Computed values

compound; symmetry; system; functional; remark; result
Ni2Si; #62; O trapped at a vacancy of Ni, the lowest of the inequivalent Ni sites, O next to 2 Si and 2 Ni, including the vacancy's formation, O taken from O2 gas, removed Ni referred to the pure element; RPBE on rescaled r²SCAN geometries; not checked against measurements; "dissolution energy neglecting zero-point vibrations 0.53 eV; energy of solution corrected for zero-point vibrations using r2SCAN frequencies 0.56 eV"
gaseous CrOF4; -; name: tetrafluorooxochromium; ωB97M-V//ωB97X-D3(BJ); "not checked against measurements; the double hybrid and the other functionals disagree; probably too low, as the hole spreads too widely"; vertical ionization energy 14.41 eV
zinc-blende GaP; F-43m; interstitial P, charge +1, Cs symmetry, local vibrational mode: the 3rd highest of 6 found about its light atoms; RPBE at r²SCAN's lattice; further local modes may be missing; ω_harm (64-site cell, 1 k-point) 429 cm-1
gas-phase dissociation AlMe2(CH2Ph) → AlMe(CH2Ph) + CH3; -; -; PBE0-D3(BJ)//ωB97X-D3(BJ); not checked against measurements; bond dissociation energy (BDE) at 0 K 3.38 eV